First-principles data

| Compound | Functional | Ru-C bond length in the transition state (breaking bond) [angstrom] | Modulus of the imaginary harmonic frequency of the transition structure on a rigid slab [cm⁻¹] | net charge on the adsorbate at the saddle point (Bader partitioning) [e] | Zero-point energy correction to the forward activation energy [eV] |
|---|---|---|---|---|---|
| reaction Ru(CH3)Cp(CO)* → Ru(CH3)(Cp)* + CO* on Ru(0001) | rev-vdW-DF2 | 2.64 | 63 | -0.24 | -0.02 |